crystal; symmetry; functional; small-sphere absorption in water over the 400–700 nm range [μm²/μm³]; small-sphere absorption in water over the 700–1350 nm range [μm²/μm³]
BaNi2Ga9; P6/mmm; r²SCAN; 10; 2.8
AgAu2GeTe4; I-42m; r2SCAN+rVV10; 13; 11